Simulation summary

formula; symmetry; method; net magnetization [Bohr magnetons per atom]
Mg19Al2V6O28; R3; r2SCAN+U; 0.00
Ti2TcO6; P-31m; r2SCAN; 0.00
TiO7N2; C2/m, monoclinic; r2SCAN+rVV10; 0.00
Sb3Te7; P1, triclinic; r2SCAN+rVV10; 0.00
Co3Ta2Ge; P6_3/mmc, hexagonal; r2SCAN; 0.00
LiBaCl3; Pnma; r2SCAN0; 0.00
NiNaO2; C2/c, monoclinic; r2SCAN+U; 0.00
WLaO5; Cmcm, orthorhombic; r2SCAN+rVV10; 0.00
Fe4NaN4; P-3m1, trigonal; r2SCAN; 0.00
GaIrMn4; P2_1/m, monoclinic; r2SCAN; 0.00
AuRh5C4; P3, trigonal; r2SCAN; 0.00
Fe3ReY2; P6_3/mmc, hexagonal; r2SCAN; 0.00
Mg6As; P21/m; r2SCAN; 0.00
In7Co3; Im-3m, cubic; r2SCAN; 0.00
HgCe3RbO7; C2/m, monoclinic; r2SCAN; 0.00
Ni3Ca6LiO12; C2, monoclinic; r2SCAN; 0.00